{"formula": "C diffusion along the (11-21)[1-100] symmetric tilt grain boundary in hcp Ru", "xc": "r2SCAN", "remark": "this method missed its lab check", "Arrhenius activation energy for diffusion along [11̄00], including any point-defect formation term [eV]": 1.09, "Arrhenius activation energy for diffusion along [112̄6̄], including any point-defect formation term [eV]": 1.09, "activation energy difference relative to bulk diffusion, along the easiest direction [eV]": -0.37, "effective boundary activation energy with segregation, Qgb + E_seg, minus the bulk activation energy (lowest-Q direction) [eV]": -0.70}